an extra La atom in organosilicate glass (SiCOH) with one methyl group to each Si (Fermi level at mid-gap) was studied in DD-PBE0 on r2SCAN geometries (remark: not checked against measurements; the glass is a bond-switching model; a higher charge may be more stable), where its energetically favoured charge state equals 1 e.

fragmentation of a free BaH molecule into atomic barium and the H⁻ anion upon electron capture was studied in ωB97M-V//ωB97X-D3(BJ) (remark: not checked against measurements), where its E_th (thermochemical, 0 K) equals 1.22 eV.

Within HSE06 ΔSCF, a Si atom (bonded to 3 Si at 2.31 to 2.40 Å; 0.0 Å from the defect's centre; 0.7 Å into the Si from the interface) at a Si dangling bond (backed by three Si, a centre of the Pb family) (charge -1; 0.7 Å into the Si from the interface) in a stack of SiO2 on Si(001) under 1.5% biaxial tension (remark: atoms' shifts narrowly missed their lab check; one small model of the interface; the frozen core made Si's shifts 12% too large in test molecules) is found to have a XPS binding-energy shift of Si 2p from the same atom's defect-free value of -1.57 eV.

Within r2SCAN+rVV10, a bilayer of PtSSe (S-Pt-Se from the bottom) on H-MoTe2 in AbA BaC stacking (sites lettered from the bottom, anions in capitals, strained to a common lattice) (remark: not checked against measurements) is found to have an E_VBM(K) − E_vac (top side) of -4.708 eV, a layer-projected weight of the valence band maximum (VBM) on layer 1 from the bottom of 99 %, a layer-projected weight of the valence band maximum (VBM) on layer 2 from the bottom of 1 %, an E_C − E_vac,top at 0.73 of the Γ→K path of -4.210 eV, a layer-projected weight of the conduction band minimum (CBM) on layer 1 from the bottom of 6 % and a layer-projected weight of the conduction band minimum (CBM) on layer 2 from the bottom of 94 %.

Within PBE0-D3(BJ)//ωB97X-D3(BJ), the gas-phase dissociative electron attachment e⁻ + TiCl3(OAc) → TiCl3 + OAc⁻ (remark: not checked against measurements) is found to have an E_th (thermochemical, 0 K) of 0.83 eV.

Within r2SCAN + T-matrix and Boltzmann transport, F_As in zinc-blende boron arsenide (charge -1, 1 unpaired electron, F relaxed off the site, no free-carrier scattering) (remark: this method missed its lab check on dopants that give free carriers; leaves out scattering by the defect's spin or reorientation) is found to have a κ_L at 300 K with 1 × 10¹⁷ defects/cm³ of 1400 W/m-K, a phononic thermal conductivity at 300 K with 1 × 10¹⁸ defects per cubic centimeter of 1080 W/m-K, a phonon thermal conductivity at 300 K and a defect density of 1 × 10¹⁹ cm⁻³ of 397 W/m-K and a κ_L at 300 K with 1 × 10²⁰ defects/cm³ of 105 W/m-K.

Within CCSD(T)//ωB97X-D3(BJ), gas-phase H₂CS fragmenting into CH₂ and atomic sulfur (remark: not checked against measurements) is found to have a bond dissociation energy D_0 of 5.55 eV.

Within DFT (LDA), rock-salt MgO with 4 Be for Mg in 16 formula units (one quasi-random cell, (001) film at -1% biaxial strain, space group P1, pseudocubic axes a ≤ b) (remark: the same calculation in r2SCAN+rVV10 missed its lab check; r2SCAN+rVV10 missed a lab check of how strain shifts anatase's soft mode) is found to have a soft TO mode frequency for E ∥ a of 395 cm^-1, a frequency of the soft mode polarized along b of 395 cm^-1, a frequency of the c-polarised soft phonon of 404 cm^-1, a relative contribution of the soft mode to the lattice dielectric constant along a of 0.12, a relative contribution of the soft mode to the lattice dielectric constant along b of 0.08 and a soft-mode dielectric strength normalised to the sum over all polar phonons (E ∥ c) of 0.11.

LaPd₂In in No. 194 (r2SCAN structure) was studied in r2SCAN with spin–orbit coupling, where its (ρ₀λ)_a, constant mean free path equals 12.0 ×10⁻¹⁶ Ω m², its ρ₀λ product along c (constant mean free path approximation) equals 24.6 ×10⁻¹⁶ Ω m² and its ρλ (constant λ, from direction-averaged σ) equals 14.5 ×10⁻¹⁶ Ω m².

Within B2GP-PLYP-D3(BJ)//ωB97X-D3(BJ), the gas-phase ion-pair formation e⁻ + GaMe(NH2)2 → Ga(NH2)2⁺ + CH3⁻ + e⁻ (remark: not checked against measurements) is found to have an E_th (thermochemical, 0 K) of 9.95 eV.

Within r2SCAN+rVV10, the reaction C3H9OSi* + H* → C3H10OSi at a full inhibitor layer of chlorotrimethylsilane (bound by SiMe3Cl + H* → SiC3H9* + HCl; 2.7 per nm²) on a-Al₂O₃ with a surface OH coverage of 7.2 per nm² (1.11 nm² cell) (remark: this method missed its lab check on layers' densities and losses; one patch of a glass that a learned potential made; the slab has a lower form) is found to have an energy barrier to reaction of 0.47 eV, a reaction energy to the adsorbed products of 0.33 eV, an overall reaction energy to the desorbed, non-interacting products of 1.38 eV and a desorption energy of the gaseous by-product of 1.06 eV.

An N atom (in C10H24MoN3; bonded to 2 C and Mo) of the adsorbed product of the step O-H* + Mo(NtBu)2(NMe2)2 → O-Mo(NtBu)2(NMe2)* + HNMe2 on α-cristobalite SiO2(101) with 4.9 single silanols per nm² (coverage 0.61 per nm²) was studied in PBEsol ΔSCF on r2SCAN+rVV10 geometries (remark: not checked against measurements; the product may have lower forms), where its core-level N 1s binding-energy shift (relative to N bonded to 2 C and Mo in gaseous Mo(NtBu)2(NMe2)2) equals 0.86 eV.

the gas-phase dissociative ionization e⁻ + Zr(MeCp) → Zr + MeCp⁺ + 2 e⁻ was studied in CCSD(T)//ωB97X-D3(BJ) (remark: not checked against measurements; a ground state's spin is unsure; an atom's spin-orbit lowering may be too small), where its E_th (thermochemical, 0 K) equals 12.05 eV.

C on Ce's site in ceria (CeO2) in Fm-3m (with the pure elements as reservoirs) was studied in rev-vdW-DF2 with HSE06 band edges (remark: not checked against measurements), where its E_form (E_F at midgap) equals 9.50 eV and its ground-state defect charge for E_F − E_V = E_g/2 equals 0.00 e.

Within B3LYP-D4/C-PCM, the silicon nitride wet-etch step in which water, aided by H₃PO₄, cleaves the Si-N bond of the model cluster Si(NH₂)F₂-NH₂ in aqueous solution (3 further explicit waters, etchant at 1 mol/L, associative path) (remark: this method missed its lab check; ωB97M-V's Si-N barriers are far below those from measured etch rates) is found to have a ΔG(lower → upper point) at T = 25 °C using the barrier-determining pair from ωB97M-V of 66.0 kJ/mol.

polar orthorhombic (Pca21) Hf0.5Zr0.5O2 with Se on 3.12% of the anion sites (stress-free, one quasi-random Hf16Zr16O62Se2 cell, single domain, axis 1 the long one and 3 along the polarization as counted from fluorite) was studied in r2SCAN+rVV10 (remark: not checked against measurements), where its stress-form piezoelectric constant (e33) equals -1.67 C/m2, its stress-form piezoelectric constant (e31) equals -1.34 C/m2, its stress-form piezoelectric constant (e32) equals -1.95 C/m2, its stress-form piezoelectric constant (e15) equals -0.25 C/m2 and its stress-form piezoelectric constant (e24) equals 0.55 C/m2.

Within DD-r2SCAN, Pd_Si in zinc-blende SiGe (an ordered alloy, net spin 1 μB at charge -1 and 0 μB at charge -2) (remark: the spin is unsure; such values missed their lab check) is found to have a luminescence band width at 0 K for capture of a hole by the defect with charge -2 of 0.10 eV.

Ta2NiSe5 in Cmcm (r2SCAN structure, axes a < b < c) was studied in DFT (PBEsol) (remark: without dispersion, so weakly bound layers or chains may lie too far apart), where its ballistic conductance per unit area across the (001) plane equals 0.0330 ×10¹⁵ S/m², its ballistic conductance per unit area across the (100) plane equals 0.138 ×10¹⁵ S/m², its ballistic conductance per unit area across the (010) plane equals 0.0187 ×10¹⁵ S/m², its ballistic conductance per unit area across the (110) plane equals 0.133 ×10¹⁵ S/m², its ballistic conductance per unit area across the (101) plane equals 0.135 ×10¹⁵ S/m² and its ballistic conductance per unit area across the (011) plane equals 0.0278 ×10¹⁵ S/m².

Within r2SCAN+rVV10, zinc blende AlN with Mg on 4.17% of the cation sites and Ta on 2.08% of the cation sites (stress-free, one quasi-random Al45Mg2TaN48 cell) is found to have a cell volume normalised by the number of cation sites of 21.14 Å³.

Within DFT (PBEsol), a self-supporting film (orientation (100), thickness 1.21 nm) of cobalt in No. 225 (7 atomic layers, 300 K, current along [011]) (remark: not checked against measurements) is found to have a G_ball/W of 22.3 G₀/nm, a G_ballistic/A of 1.42 ×10¹⁵ S/m², a per-area ballistic conductance ratio (G/A)/(G/A)_bulk of 0.856, a σ/σ_bulk in the constant relaxation time approximation with τ = τ_bulk of 0.849 and a majority-spin ballistic conductance fraction G_maj/(G_maj + G_min) of 39 %.

Within r2SCAN+rVV10, HfO₂ in the orthorhombic Pbcn structure with 75% Zr substitution on the cation sublattice (stress-free, one quasi-random Zr24Hf8O64 cell) is found to have a mean Bader net atomic charge on zirconium of 2.70 e, a mean Bader net atomic charge on hafnium of 2.74 e and a mean Bader net atomic charge on oxygen of -1.36 e.

Within LDA on r2SCAN+rVV10 geometries, a shorted metal-ferroelectric-metal structure of Pca2_1 Hf₀.₅Zr₀.₅O₂(001) with Mo(110) as top and bottom electrodes (8 cation planes thick, ordered alloy, bcc Mo strained to fit the film, abrupt single-domain model, polarization counted from cubic fluorite, with 1 O added for each outermost cation at its top interface, polarized toward the top interface) (remark: not checked against measurements) is found to have an out-of-plane internal field E_int in the film (positive if parallel to the polarization) of 0.0 MV/cm.

Within optB88-vdW//PBE0-D3(BJ), the gas-phase reaction SiI3N(CH3)2 → SiIN(CH3)2 + I2 (remark: not checked against measurements) is found to have a reaction enthalpy Δ_rH at T = 298 K of 234.1 kJ/mol.

wurtzite GaN doped with 33.3% Gd on the cation sites ((0001) film at -2% biaxial strain, one quasi-random Ga32Gd16N48 cell) was studied in r2SCAN+rVV10, where its crystal density equals 7.118 g cm⁻³, its effective polar phonon frequency normal to the c axis equals 475 cm^-1 and its effective frequency of polar phonons polarised along c equals 431 cm^-1.

Within binary-encounter-Bethe (BEB) theory on Hartree-Fock orbitals with an ωB97M-V threshold, gaseous InF2Cl (name: chlorodifluoroindium) (remark: not checked against measurements) is found to have a Maxwellian electron-impact ionization rate coefficient at T_e = 2 eV of 5.1e-17 m³/s, a Maxwellian electron-impact ionization rate coefficient at T_e = 3 eV of 6.6e-16 m³/s, a Maxwellian electron-impact ionization rate coefficient at T_e = 5 eV of 6e-15 m³/s and a Maxwellian electron-impact ionization rate coefficient at T_e = 10 eV of 4e-14 m³/s.

a threefold-coordinated Ge atom with one dangling bond and three Ge neighbours, near the interface between Al₂O₃ and Ge(001) (0.7 Å into the Ge from interface 1, the upper (001) face of Ge against Al2O3, total charge +1, reaction: among the atoms of Ge-H + H in a bond of the channel, a step that breaks Ge-Ge, Ge-H, Ge-O and Ge-H and forms Ge-Ge, Ge-O and O-H) was studied in DFT (r2SCAN) (remark: one path at one site in one model; a more direct path may be much lower; the start is hardly a minimum; more than one step, with one saddle converged; only H's modes are counted, with one too many at the saddle; not checked against measurements), where its vibrational zero-point term in the forward activation barrier for ¹H equals -0.015 eV, its zero-point energy correction to the forward activation energy, with deuterium equals -0.011 eV, its zero-point vibrational energy correction to the reverse activation barrier, ordinary hydrogen (¹H) equals -0.131 eV, its ΔZPE‡_rev (D) equals -0.093 eV, its zero-point energy of the products minus that of the reactants, with hydrogen equals 0.116 eV and its difference in zero-point energy between products and reactants, with deuterium equals 0.082 eV.

the gas-phase reaction CoCp(CO) + SiH(OSiH3)3 → CoH(Si(OSiH3)3)Cp(CO) (second reactant: a molecular model of a hydride; surface modeled: silica) was studied in ωB97X-D3(BJ) (remark: the bond is only partly broken in the product), where its r_H–Si (broken bond, product geometry) equals 1.95 Å, its Mayer bond order of the broken H-Si bond in the product equals 0.26, its length of the newly formed Co–H bond in the product equals 1.47 Å, its Mayer bond order of the new Co-H bond in the product equals 0.65, its length of the newly formed Co–Si bond in the product equals 2.17 Å and its Mayer bond order of the new Co-Si bond in the product equals 0.78.

Within scalar-relativistic CCSD(T), an isolated Mg⁰–Kr⁰ atom pair (lowest electronic state found, relative to the separate atoms) (remark: not checked against measurements) is found to have an interaction energy ΔE_int at 3 Å of 0.302 eV, an interaction energy ΔE_int at 3.25 Å of 0.170 eV, an interaction energy ΔE_int at 3.5 Å of 0.093 eV and an interaction energy ΔE_int at 3.75 Å of 0.050 eV.

Within harmonic transition-state theory on r2SCAN+rVV10//rev-vdW-DF2, the reaction Ni(iPr-amd)2* → Ni(CH3CH(CH2)NC(CH3)NCH(CH3)CH3)(iPr-amd)* + H* on Al/Ni-terminated NiAl(110) precovered with 21.9 Ni per nm² (1.64 nm² cell, iPr-amd: N,N'-diisopropylacetamidinate) (remark: the same calculation in rev-vdW-DF2 missed its lab check on clean surfaces' barriers; the barrier may be far too high, as the path may not begin at the reactant's lowest pose; may include the slab's own magnetism; may be too fast, as any rise to the separated fragments isn't counted) is found to have a log10 of the reaction probability per incident gas molecule at 300 °C of 0.0.

Within r2SCAN ΔSCF on r2SCAN+rVV10 geometries, an N atom (in C6H18HfN3; bonded to 2 C and Hf) of the adsorbed product of the step Hf(NMe2)4 → Hf(NMe2)3* + NMe2* on pristine ruthenium (0001) substrate (coverage 0.99 per nm²) (remark: not checked against measurements; the product may have lower forms) is found to have an initial-state contribution to the N 1s core-level shift relative to N bonded to 2 C and Hf in gas-phase Hf(NMe2)4, with the work function of the adsorbate-free surface added of 1.78 eV.

Si–C bond cleavage in the SiC or SiCO cluster model Si(OH)₃-CH₂SiH₃ by F⁻ in aqueous solution (1 further explicit water, etchant at 1 mol/L, associative path) was studied in ωB97M-V/SMD//B3LYP-D4 (remark: this method missed its lab check; the change with temperature is unreliable; B3LYP-D4 and ωB97M-V disagree, so the saddle may be misplaced; with so few waters the separated reactants lie too high, so the etchant seems too reactive), where its ΔG‡(80 °C, largest rise from reactants or any earlier minimum) equals 103.1 kJ/mol and its log10(k_Eyring/s⁻¹) per bond at 80 °C with 1 mol/L etchant equals -2.4.

gaseous TaCl5(CO)⁻ (doublet, anion of: carbonylpentachlorotantalum) was studied in ωB97X-D3(BJ), where its most positive spin population of an individual chlorine atom from Hirshfeld analysis equals 0.08 and its Hirshfeld spin on the bound CO equals 0.19.